Simulation summary

the electron-induced loss of a singly charged bromine cation from gas-phase IrCl₂Br₂ leaving neutral IrCl₂Br and 2 free electrons was studied in CCSD(T)//ωB97X-D3(BJ) (remark: not checked against measurements; a ground state's spin is unsure), where its thermodynamic threshold (T = 0 K) equals 13.35 eV.
Within B2GP-PLYP-D3(BJ)//ωB97X-D3(BJ), gaseous GaH2Me (name: dihydrido(methyl)gallium) (remark: not checked against measurements) is found to have an adiabatic ionization energy of 9.27 eV, an adiabatic electron affinity EA_ad of 0.03 eV and a negative-ion vertical detachment energy of 0.69 eV.
Within optB88-vdW//rev-vdW-DF2, the reaction 3 Rh(CH2CHCH2)3(g) + 4 SiH3N(CH3)2(g) → Rh3Si4(s) + 9 CH3CHCH2(g) + 4 CH3NCH2(g) + 7/2 H2(g) (remark: this method missed its lab check, putting depositions too far uphill) is found to have a ΔE_elec of reaction of -5.02 eV, a reaction free energy at 200 °C with each gas at 1 bar of -12.39 eV, a reaction free energy at 300 °C with each gas at 1 bar of -13.86 eV and a reaction free energy at 400 °C with each gas at 1 bar of -15.32 eV.
Within r2SCAN+rVV10//rev-vdW-DF2, H₂ on Ru(0001) at an initial Cp coverage of 1.3 nm⁻² (1.59 nm² cell) (remark: the same calculation in rev-vdW-DF2 missed its lab check on clean surfaces; it may split as it lands; the clean surface's cell may differ in width) is found to have an adsorption energy difference from the bare surface (positive if weaker) of 0.04 eV.
A Cr atom occupying a Ti lattice site in cubic strontium titanate in Pm3̄m, no. 221 was studied in r2SCAN meta-GGA, where its Q_Bader(Cr), q = +2 equals 2.29 e, its Q_Bader(Cr), q = +1 equals 2.21 e, its Q_Bader(Cr), q = 0 equals 2.08 e and its Q_Bader(Cr), q = -1 equals 1.88 e.
the aqueous conversion of [Zn(OH)2(H2O)3] (distorted trigonal bipyramidal, singlet) to [Zn(OH)2(H2O)2] (tetrahedral, singlet) (balanced by liquid water) was studied in r2SCAN-D4/SMD//B3LYP-D4 with no outer waters (remark: not checked against measurements), where its standard Gibbs energy change (ΔG°, 25 °C) equals -8.4 kJ/mol.
An O atom (bonded to 1 In, 1 Ga and 1 Zn; 3.62 Å from the defect) at an O vacancy holding one H (charge -1; as H on metal; the missing O was bonded to 2 Ga and 1 Zn; nearest metals In at 1.8 Å, Zn at 2.1 Å, Ga at 2.7 Å, In at 3.0 Å and Ga at 3.1 Å) in amorphous In-Ga-Zn oxide (In:Ga:Zn = 1:1:2) was studied in r2SCAN meta-GGA (remark: not checked against measurements; a learned potential made the glass; it may ionize in a larger cell; metals trap two of the electrons, and in HSE06 such forms are almost never as stable as charge +1; without the cell's charged background, about 0.2 eV higher per unit of positive charge; with the core hole its sign may differ), where its initial-state oxygen 1s core-electron binding energy minus its mean value in the film without defects equals -0.90 eV and its O 1s binding energy shift without final-state effects, relative to the same atom in the absence of the defect equals -0.20 eV.
the antiphase boundary on (0 1 1) with displacement vector 1/2[1 0 0] in fluorite AuAl2 was studied in LAK + Landauer transport (remark: the same calculation in r2SCAN missed its lab check on pure metals' clean boundaries), where its Sharvin-corrected specific resistance equals 0.638 fΩ m², its R̄ equals 31.5 % and its Landauer conductance per unit area equals 0.4929 ×10¹⁵ S/m².
Within ωB97M-V/C-PCM//B3LYP-D4, the aqueous cleavage of the Si-O bond of Si(OH)2-O in the ring Si(OH)2O(Si(OH)2O)3 (a cluster model of SiO2) by H3PO4 (3 further explicit waters, etchant at 1 mol/L, an alternative to the lowest path found, associative path) (remark: this method missed its lab check) is found to have a Gibbs free energy barrier at 25 °C (largest rise from the reactants or any preceding minimum) of 63.6 kJ/mol.
Within r2SCAN meta-GGA, Ge migration by the vacancy mechanism in TiAl3 in I4/mmm (on Al's site, paired with a vacancy of Al) (remark: not checked against measurements; an upper bound; activation energies built on it missed their lab check) is found to have an E_m in the (001) plane of 1.11 eV, an upper bound on the 3D migration barrier of 1.41 eV and a highest transition-state energy among the impurity hops, referenced to the ground-state impurity–vacancy complex of 0.90 eV.
Within LAK ΔSCF on r2SCAN geometries, an In atom (with a share of the trapped electrons; neighbours O at 2.13, 2.14, 2.34 and 2.39 Å; nearest metal Ga at 2.68 Å; 1.66 Å from the defect) at an O vacancy (charge 0; the missing O was bonded to 1 In and 2 Ga; nearest metals Ga at 1.6 Å, In at 1.7 Å, Ga at 2.4 Å, Zn at 2.6 Å and In at 3.4 Å) in amorphous mixed oxide of indium, gallium and zinc in the atomic proportions 3:1:1 (remark: not checked against measurements; a learned potential made the glass) is found to have an In 3d core-level binding energy shift relative to the In average in the defect-free film of -0.27 eV.
Within r2SCAN meta-GGA, an O atom (bonded to 4 In; 2.87 Å from the defect) at interstitial H (charge -1; as a hydroxyl; nearest metals Zn at 2.4 Å, In at 2.6 Å, In at 2.7 Å, In at 2.7 Å and In at 2.8 Å) in amorphous mixed oxide of indium, gallium and zinc in the atomic proportions 5:1:3 (remark: not checked against measurements; a learned potential made the glass; it may ionize in a larger cell; metals trap two of the electrons, and in HSE06 such forms are almost never as stable as charge +1; without the cell's charged background, about 0.2 eV higher per unit of positive charge; with the core hole its sign may differ) is found to have an initial-state oxygen 1s core-electron binding energy minus its mean value in the film without defects of 0.46 eV and an O 1s binding energy shift without final-state effects, relative to the same atom in the absence of the defect of 0.26 eV.
the reaction GaCl₂(OH)(g) + e⁻ → GaCl₂⁻(g) + OH(g) was studied in B2GP-PLYP-D3(BJ)//ωB97X-D3(BJ) (remark: not checked against measurements), where its thermodynamic threshold (T = 0 K) equals 1.21 eV.
Within r2SCAN meta-GGA, an Os atom occupying a Ga lattice site in IGZO (InGaZnO₄) in P2/m, no. 10 (with its cations ordered, net spin 2 μB at charge +1 and 3 μB at charge 0) (remark: a lower electronic state was found; one charge would lose its carrier to a band; such energies were too low in their lab check) is found to have a vertical absorption energy for exciting an electron from the defect at charge 0 to the conduction band of 0.90 eV and a vertical luminescence energy for valence-band hole capture, initial defect charge 0 of 0.89 eV.
Within r2SCAN+rVV10, the reaction Co(tfac)* → Co(tfac)(g) (tfac = trifluoroacetylacetonate) at the added Co atom (originally bonded to 3 Co) on Co(0001) surface with an adatom (1.31 nm² cell) (remark: not checked against measurements) is found to have an energy change on desorption of the etch product of 3.92 eV.
Within LAK on r2SCAN geometries, an O atom (bonded to 1 In and 2 Ga; 3.46 Å from the defect) at interstitial H (charge -1; as H on metal; nearest metals Ga at 1.5 Å, Ga at 2.2 Å, Ga at 2.8 Å, Ga at 3.1 Å and Ga at 3.7 Å) in amorphous In-Ga oxide (In:Ga = 1:2) (remark: such values missed their lab check; a learned potential made the glass; usually not the lowest form at this charge; includes a lasting rearrangement of the glass) is found to have a ¹⁷O quadrupolar coupling constant C_Q of 5.12 MHz.
Within PBE0-D3(BJ), gaseous In(NEt2) is found to have a magnitude of the dipole moment of 0.19 D, a HOMO eigenvalue of -5.52 eV, a calculated HOMO/LUMO gap, ΔE_H-L of 4.35 eV, an E_ZPVE of 359.5 kJ/mol, a S⦵(298 K) of 377 J/(mol K) and a harmonic wavenumber of the most intense infrared absorption of 2934 cm^-1.
Within HSE06-D3(BJ)//r2SCAN+rVV10, the reaction Si-H* + SiH3Cl → Si-SiH3* + HCl on Si(110) slab with one H adsorbed on each Si atom of the top layer (1.25 nm² cell) (remark: r2SCAN+rVV10 missed its lab check on barriers) is found to have an E_a from the adsorbed state of 2.18 eV and a transition-state level, with the zero of energy at the separated reactants of 1.89 eV.
the gas-phase reaction CH3CHCCCH2 → CH2CHCCCH2 + H was studied in ωB97M-V//PBE0-D3(BJ), where its reaction enthalpy at 298 K equals 323.7 kJ/mol.
Within r2SCAN + defect scattering theory, a N interstitial in zirconium disilicide (ZrSi₂) in Cmcm, no. 63 (remark: not checked against measurements; another form has nearly the same energy) is found to have an orientationally averaged specific residual resistivity (dilute limit) of 35.2 μΩ cm per at.%, a dρ_0,a/dc (c → 0) of 37.2 μΩ cm per at.%, a specific residual resistivity along the b axis (dilute limit) of 52.5 μΩ cm per at.% and a c-axis residual resistivity per atomic percent in the dilute limit of 15.9 μΩ cm per at.%.
A Si atom occupying an Al lattice site in corundum (alumina) (charge +1, C3 symmetry, atom: the defect's Si, with 6 O as neighbours) was studied in r2SCAN meta-GGA, where its on-site force constant along the stiffest axis (all other atoms fixed) equals 28.7 eV/Å², its on-site IFC (intermediate axis, other atoms fixed) equals 28.6 eV/Å² and its on-site force constant along the softest direction (all other atoms fixed) equals 26.3 eV/Å².
A vacant Al site in aluminum nitride (AlN) (charge 0, spin 3/2, about C3v symmetry, nucleus: N with 3 Al at 1.86 to 1.88 Å, with the most spin, mean of 3 alike) was studied in r2SCAN on HSE06 geometries (remark: in a test radical the isotropic part was over 25% off the all-electron value), where its ¹⁴N isotropic hyperfine coupling constant equals 16.4 MHz and its b(¹⁴N) in A∥ = a + 2b equals 10.6 MHz.
the reaction Si(CH3)(OCH(CH2N(CH3)2)(CH3))* → dmap* + SiCH3* on Ni(111) (dmap: 1-dimethylamino-2-propoxide) was studied in harmonic transition-state theory on rev-vdW-DF2 (remark: this method missed its lab check on barriers), where its log10 k_fwd (s⁻¹) at 200 °C equals 3.5, its log10 k_fwd (s⁻¹) at 300 °C equals 5.2, its log10 k_fwd (s⁻¹) at 400 °C equals 6.4 and its log10 of the site-normalized backward rate constant in s⁻¹ at unit coverages, 300 °C equals 5.5.
a neutral Ru atom interacting with a neutral I atom in vacuum (lowest electronic state found, head-on collision, by centre-of-mass energy) was studied in scalar-relativistic MP2 (remark: not checked against measurements), where its r_min at 1000 eV equals 0.715 angstrom and its r_min at 3000 eV equals 0.516 angstrom.
Within r2SCAN+rVV10 on r2SCAN geometries, an additional ruthenium atom in the amorphous LaAlO₃ matrix (mean over cells' lowest sites) (remark: not checked against measurements; a learned potential made the glass) is found to have a transition level ε(4+/3+) measured from the VBM of 0.85 eV, a transition level ε(3+/2+) measured from the VBM of 1.51 eV, a transition level ε(2+/+) measured from the VBM of 2.20 eV, a transition level ε(+/0) measured from the VBM of 2.76 eV and an acceptor ionization energy (0/-) of 3.18 eV.
a neutral Zr atom interacting with a neutral Tl atom in vacuum (lowest electronic state found, positive if the Tl end is positive) was studied in scalar-relativistic r2SCAN, where its μ at 0.35 Å separation equals -3.70 D, its μ at 0.4 Å separation equals -4.17 D, its μ at 0.45 Å separation equals -1.07 D, its μ at 0.5 Å separation equals -2.23 D, its μ at 0.6 Å separation equals -5.79 D and its μ at 0.7 Å separation equals -5.42 D.
the polar dissociation of an isolated InH(OH) molecule to InH⁺ and OH⁻ by electron impact was studied in r2SCAN-D4//ωB97X-D3(BJ) (remark: not checked against measurements), where its thermodynamic threshold (T = 0 K) equals 8.83 eV.
Within r2SCAN meta-GGA, an O atom (bonded to 2 Ga and 1 Zn at 1.84 to 1.98 Å) in amorphous In-Ga-Zn oxide (In:Ga:Zn = 1:3:2) (defect-free, quenched sample 4) (remark: such values missed their lab check; a learned potential made the glass) is found to have a ¹⁷O quadrupolar coupling constant C_Q of 5.98 MHz and a quadrupolar asymmetry of 0.51.
Within r2SCAN+rVV10, wurtzite AlN co-doped with Mg (8.33% of cation sites) and Si (8.33% of cation sites) ((0001) film at +2% biaxial strain, one quasi-random Al40Mg4Si4N48 cell) is found to have a CN_eff(Al) of 3.9, a mean interatomic distance from Al to its bonded neighbors of 1.904 angstrom, a CN_eff(Mg) of 4.0, a mean interatomic distance from Mg to its bonded neighbors of 2.049 angstrom, a CN_eff(Si) of 3.9 and a mean interatomic distance from Si to its bonded neighbors of 1.793 angstrom.
V_O–N complex near the a-HfO₂/a-InGaZn₄O₇ interface (2.7 Å into the amorphous InGaZn4O7 from interface 1) was studied in HSE06 hybrid DFT (remark: one site in one model; shallow levels aren't counted; includes a wider rearrangement of the stack), where its stable charge state at the VBM of amorphous InGaZn₄O₇ equals 3 e and its thermodynamically stable charge state for E_F at the a-InGaZn₄O₇ CBM equals -1 e.
Within r2SCAN meta-GGA, O vacancy (V_O) in an MIM stack of amorphous HfO₂ with Ru(0001) electrodes (2.2 Å from the electrode's outer plane at interface 1, at a site bonded to 3 Hf + 1 Ru, 10.5×10¹³ per cm²) (remark: one site in one model; includes a wider rearrangement of the stack; only its sign was checked against measurements) is found to have a ΔSBH for electrons (positive = increase in effective work function) of -0.20 eV.
the gas-phase ion-pair dissociation e⁻ + MnOBr₂ → MnOBr⁺ (rearranged) + Br⁻ + e⁻ was studied in r2SCAN-D4//ωB97X-D3(BJ) (remark: not checked against measurements), where its thermodynamic threshold (T = 0 K) equals 9.39 eV.